Calculated properties

HSE06 gives Mg$_{2}$Cd$_{2}$Hg$_{2}$S$_{4}$TeSe (space group No. 8) (2 + 2 superlattice) a m$_{e}$* of 0.16 m_0.
LDA predicts that Sr$_{2}$MgH$_{6}$ (space group No. 164) (remark: doubtful) has a m$_{e}$* of 0.39 m_0.
GGA-PBEsol gives YAgTe2 (space group P-3m1) (remark: doubtful: the gap is so narrow that the bands may be inverted) a m$_{e}$* of 0.32 m_0.
r²SCAN predicts that LiAuP$_{2}$ (space group No. 9) has a m$_{e}$* of 0.40 m_0.
r²SCAN predicts that Rh$_{2}$BiSbS$_{2}$ (space group No. 4) (4 + 4 superlattice) has a m$_{e}$* of 1.62 m_0.
r²SCAN predicts that Ba$_{4}$SbBiO (space group No. 107) has a m$_{e}$* of 0.23 m_0.
revTPSS gives Zn$_{2}$Cd$_{2}$S$_{2}$SeTe (space group No. 81) (2 + 2 superlattice) a m$_{e}$* of 0.11 m_0.
r²SCAN predicts that Ga$_{2}$AsP (space group No. 29) (2 + 2 superlattice) has a m$_{e}$* of 0.17 m_0.